Computed values

Na$_6$NiO$_4$ [Cc] | r2SCAN+U | other spins edge below the valence band top 0.37 eV | other spins edge above the conduction band bottom 0.09 eV
Nb$_3$CP [Cmcm] | r2SCAN | energy of formation -0.83 eV/atom
NbVP [Pnma] | r2SCAN | interband ε2 (3 eV) 18 | interband ε2 (5 eV) 9.8
NaOH [P2$_1$/m] | r2SCAN+rVV10 shifted to the HSE06 gap | refractive index at 589 nm (along a) 1.49 | refractive index at 589 nm (along b) 1.51 | refractive index at 589 nm (perpendicular to the ab plane) 1.53; vs experiment: NaOH (orthorhombic, Cmcm): refractive index 1.457 (at 589 nm, least principal value)